First-principles data

* C10H5FO3 (space group P-1): r2SCAN+rVV10 F 2p orbital occupancy per atom 5.3, fluorine 2p band centre (filled states only, valence band top at zero) -5.67 eV
* La4BiNSe2 (space group Cmcm): r2SCAN+rVV10 La 5d orbital occupancy per atom 1.8, La 5d-band center vs. EF (occupied states) -2.79 eV, La 4f orbital occupancy per atom 0.2, La 4f-band center vs. EF (occupied states) -2.43 eV, Bi 6s orbital occupancy per atom 1.6, Bi 6s-band center vs. EF (occupied states) -10.65 eV
* WO3N2H4 (space group P3221): r2SCAN+U+rVV10 W 5d orbital occupancy per atom 3.1, tungsten 5d band centre (filled states only, valence band top at zero) -3.77 eV, O 2p orbital occupancy per atom 4.8, oxygen 2p band centre (filled states only, valence band top at zero) -2.35 eV, N 2p orbital occupancy per atom 3.8, nitrogen 2p band centre (filled states only, valence band top at zero) -5.09 eV
* MgZr4InN2 (space group P-6m2): DFT-r2SCAN Zr 4d orbital occupancy per atom 2.8, Zr 4d-band center vs. EF (occupied states) -2.49 eV, In 5s orbital occupancy per atom 1.2, In 5s-band center vs. EF (occupied states) -5.65 eV, In 5p orbital occupancy per atom 2.2, In 5p-band center vs. EF (occupied states) -2.70 eV
* K3Tl3RuO8 (space group C2/m): DFT-r2SCAN K 3p orbital occupancy per atom 5.9, K 3p-band center vs. EF (occupied states) -13.64 eV, Tl 6s orbital occupancy per atom 0.9, Tl 6s-band center vs. EF (occupied states) -6.17 eV, Tl 6p orbital occupancy per atom 0.7, Tl 6p-band center vs. EF (occupied states) -4.22 eV
* GdMo5O8 (space group P21/c): r2SCAN+U Gd 5d orbital occupancy per atom 1.1, gadolinium 5d band centre (filled states only, valence band top at zero) -4.58 eV, Gd 4f orbital occupancy per atom 7.1, gadolinium 4f band centre (filled states only, valence band top at zero) -4.79 eV, Mo 4d orbital occupancy per atom 4.3, molybdenum 4d band centre (filled states only, valence band top at zero) -3.13 eV
* Ba2Au3In6 (space group P-62m): DFT-r2SCAN In 5p orbital occupancy per atom 2.2, In 5p-band center vs. EF (occupied states) -2.78 eV
* Sc4PdInAl2 (space group R-3m): DFT-r2SCAN Sc 3d orbital occupancy per atom 1.9, Sc 3d-band center vs. EF (occupied states) -1.97 eV, Pd 4d orbital occupancy per atom 9.2, Pd 4d-band center vs. EF (occupied states) -3.52 eV, In 5s orbital occupancy per atom 1.2, In 5s-band center vs. EF (occupied states) -6.36 eV